With r²SCAN, we obtain for Al3As2Sb in P3m1 an electron effective mass m* of 0.12 m₀. Calculations on tetragonal Ba₂ZrPbO₆ in I4/m ((001)-plane biaxial strain: +1.6%, cell clamped out of plane) with GGA-PBEsol yield an electron effective mass m* of 0.37 m₀. Calculations on InAlN2 in P3m1 (+0.5% biaxial strain in the (0001) plane) with RPBE+D3 yield an electron effective mass m* of 0.16 m₀. With GGA-PBEsol, we obtain for orthorhombic ScGaO₃ in Pnma an electron effective mass m* of 0.54 m₀. Calculations on Y7AlN8 in Cm with LDA yield an electron effective mass m* of 0.50 m₀. With GGA-PBEsol, we obtain for Cs2RbI3 in I4/mmm an electron effective mass m* of 0.33 m₀. Calculations on β-quartz SiO₂ ([11̄00] axis strained by +1.5%, remaining dimensions unchanged) with PBE+D3(BJ) yield an electron effective mass m* of 0.53 m₀. Experimentally, SiO2 (amorphous) has an electron mass of 0.5 m_e (film, tunnelling effective mass, thermally grown thin oxide, Fowler-Nordheim tunnelling). With LDA, we obtain for orthorhombic CaHf₂O₅ in Cmcm ((001) plane strained biaxially by +1.5%) an electron effective mass m* of 1.67 m₀.